Computed values

crystal; space group; functional; mixing enthalpy with respect to P63/mmc MgSe and P63/mmc MgS [meV per atom]
Mg3SeS2; Cmcm; WC; 8.985